DFT results

Crystal; Functional; Remark; Result
TiPt8 on SiGe(110); r2SCAN meta-GGA; -; interface energy -1.71 J/m²
vertical PtSTe/MoTeS heterostructure of monolayers; r2SCAN+rVV10 with HSE06 band edges; -; conduction band lineup (PtSTe measured from MoTeS) 0.805 eV
tetragonal CuAlS2 (110) on cubic PbS (110); r2SCAN+rVV10; -; "separation work 0.74 J/m²; shortest interatomic distance across the interface 2.26 Å; interface dipole 1.38 eV"
MnP-structured IrSi (010) with a Sn (100) overlayer; r2SCAN+rVV10; -; "ideal work of separation (W_sep) 2.18 J/m²; equilibrium contact angle 0 °; interfacial separation 2.07 Å"
cubic ErMg (100) on orthorhombic MgTi2O5 (001); r2SCAN+rVV10; this method failed a lab check: work of separation; separation work 2.63 J/m²
orthorhombic Sr2In2O5 (100) on cubic Ag3PO4 (100); r2SCAN+rVV10; -; "separation work 1.68 J/m²; shortest interatomic distance across the interface 2.01 Å; interface dipole -0.32 eV"
amorphous Ti0.6Hf0.4O1.71N0.19 gate dielectric on Si; dielectric-dependent PBE0; "a learned potential made the glass; this method failed its lab check"; calculated Eg of the dielectric 4.286 eV
Er3Si5 on GaP(001); r2SCAN with HSE06 band edges; "this method failed a lab check: a barrier's change between two contacts on one III–V crystal; this method failed a lab check: a barrier's change between two nitrides or other such compounds on Si or Ge; 4f levels left out"; "n-type barrier height 0.70 eV; p-type barrier height 1.53 eV"
tetragonal CdSnAs2 (110)/cubic CuI (110) interface; HSE06 hybrid DFT; not checked against measurements; "valence band lineup (CdSnAs2 measured from CuI) 0.18 eV; conduction band lineup (CdSnAs2 measured from CuI) -2.17 eV"
hexagonal Al5C3N (0001) on orthorhombic Tl2BeF4 (100); r2SCAN+rVV10; -; "separation work 0.58 J/m²; shortest interatomic distance across the interface 1.90 Å; interface dipole 0.84 eV"
hexagonal LaGa2 (0001) on cubic AlP (110); r2SCAN+rVV10; this method failed a lab check: work of separation; separation work 1.73 J/m²
NiGa on β-Ga2O3(001); r2SCAN with HSE06 band edges; this method failed its lab check; "n-type barrier height 1.06 eV; p-type barrier height 3.13 eV"
YIn3 on InAlP2(001); r2SCAN meta-GGA; -; interface energy 0.09 J/m²
cubic VFeSb (110)/cubic ScF3 (110) interface; r2SCAN+rVV10 with HSE06 band edges; -; "valence band lineup (VFeSb measured from ScF3) 6.41 eV; conduction band lineup (VFeSb measured from ScF3) -0.93 eV"
amorphous Ca0.7Si0.3O1.3 gate dielectric on Ga2AsP; r2SCAN with hybrid band edges; "a learned potential made the glass; this method failed its lab check"; "conduction band lineup (Ca0.7Si0.3O1.3 measured from Ga2AsP) 1.758 eV; valence band lineup (Ga2AsP measured from Ca0.7Si0.3O1.3) 2.765 eV"
cubic SmRh (100) on monoclinic HfO2 (10-1); r2SCAN+rVV10; -; "shortest interatomic distance across the interface 2.22 Å; interface dipole 0.78 eV"
hexagonal NbB2 (10-11)/rhombohedral ZnGeO3 (0001) stack; r2SCAN+rVV10 with HSE06 band edges; this method failed a lab check: a barrier's change between two metals on one substrate; "n-type barrier height 1.12 eV; p-type barrier height 3.34 eV"
trigonal Ta2N (10-10)/cubic BeSe (110) stack; r2SCAN+rVV10 with HSE06 band edges; this method failed a lab check: a barrier's change between two metals on one substrate; "n-type barrier height 1.05 eV; p-type barrier height 2.29 eV"
amorphous ZrO2/largely disordered LaRe interface, interfacial oxygen 7 nm⁻²; r2SCAN with HSE06 band edges; "a learned potential made the glass; doubtful"; p-type barrier height 4.273 eV
Fm-3m LiBr(100) on P-3m1 Mg3Sb2(0001); r2SCAN+rVV10 with HSE06 band edges; -; "valence band lineup (LiBr measured from Mg3Sb2) -3.65 eV; conduction band lineup (LiBr measured from Mg3Sb2) 1.96 eV"
ZnO (000-1) contacted by Ni3Ge; r2SCAN meta-GGA; -; interface energy 1.61 J/m²
trigonal PtTe2 (0001)/rhombohedral AlF3 (01-12) stack; r2SCAN+rVV10 with HSE06 band edges; this method failed a lab check: a barrier's change between two metals on one substrate; "n-type barrier height 2.00 eV; p-type barrier height 8.74 eV"
cubic ZnAl2O4 (100)/tetragonal HfO2 (001) interface; r2SCAN+rVV10 with HSE06 band edges; -; "valence band lineup (ZnAl2O4 measured from HfO2) -0.20 eV; conduction band lineup (ZnAl2O4 measured from HfO2) -0.46 eV"
vertical GaSe/ZrNBr heterostructure of monolayers; r2SCAN+rVV10; -; "Eb 12.66 meV/Å²; interlayer spacing 3.599 Å; interface dipole 0.039 eV"